Computed values

## unsupported 6-cation-layer HfO$_2$ (-111) slab cleaved from the monoclinic P21/c phase, with 2 H2O taken up on each face, doped with 2 N for O and 1 O vacancy per 44 Å² cell, dopants in the second cation layer
r2SCAN+rVV10 results
remark: not checked against measurements; sensitive to the arrangement of H; the k-mesh can miss a band edge
ionisation energy I for the face near the dopant sites: 6.42 eV
far-side ionization potential (IP): 6.11 eV
electron affinity of the surface near the dopants: 2.92 eV
far-side electron affinity: 2.60 eV
computed bandgap energy (counting any surface states): 3.5 eV

## substrate-free Hf$_{0.5}$Zr$_{0.5}$O$_2$ film with a thickness of 6 cation layers, cut parallel to the (010) plane of the polar Pca21 crystal, spontaneous polarization along c, Hf/Zr/Hf/Zr plane sequence, top and bottom surfaces each with 3 H$_2$O added per 27 Å²
one-shot HSE06 on r2SCAN+rVV10 orbitals and geometries results
remark: not checked against measurements; some molecules are loosely bound and turn easily; sensitive to the arrangement of H; the k-mesh can miss a band edge
ionisation energy I measured to the upper of the slab's two vacuum levels: 7.22 eV
ionization energy (IE) on the side with the lower vacuum energy: 7.17 eV
electron affinity of the surface with the higher vacuum level: 1.38 eV
χ (surface with lower E$_{vac}$): 1.32 eV